1. HfMn5O6 [P-6]: PET-OMat-S (machine-learned potential) (remark: not the ground state) atomic volume 12.5 Å³/atom
2. monoclinic Na3IrMn2O6 [C2/m]: PBE+U formation enthalpy -1.78 eV/atom